Computed values

According to r2SCAN on HSE06 geometries, a N substitutional on O adjacent to a Si substitutional on La (NO–SiLa) in A-La₂O₃ (charge +1, spin 1/2, on the O site with 6 La at a mean 2.73 Å, about Cs symmetry, nucleus: La with 6 O at 2.37 to 2.68 Å and 1 N at 2.69 Å, 2.69 Å from the atom with the most spin, mean of 2 alike) (remark: this charge is never the stable one; the isotropic part lacks core polarization) has a ¹³⁹La Fermi contact hyperfine coupling of -18.4 MHz and an anisotropic ¹³⁹La hyperfine coupling constant b (A∥ = a + 2b) of 3.15 MHz.